{"formula": "MgCoTi2O6", "sg": "R3", "case": "+3.6% uniaxial strain along [1-100]", "xc": "HSEsol", "calculated VBM–CBM gap [eV]": 3.64}